* alpha-quartz SiO2, C-on-O substitution complexed with interstitial Na, charge 0, spin 1/2, about C1 symmetry, nucleus: Na with 4 O at 2.07 to 2.34 Å, part of the defect, 4.84 Å from the atom with the most spin: HSE06 (remark: the isotropic part lacks core polarization) A(²³Na) principal component of smallest magnitude 0.15 MHz, A(²³Na) principal component of intermediate magnitude -0.30 MHz, principal component of the sodium-23 hyperfine interaction with the greatest magnitude -0.35 MHz